Computed values

Formula	Space group	System	Functional	Remark	Highest Γ-point phonon frequency [1/cm]
Ru-Al compound Ru2Al3	No. 139	+2% uniaxial strain along [100], other dimensions held	hybrid DFT (HSE06)	without LO-TO splitting	417
ordered GaP0.6Sb0.4	No. 160	+2% biaxial strain in the (11-20) plane	DFT (r2SCAN)	without LO-TO splitting	351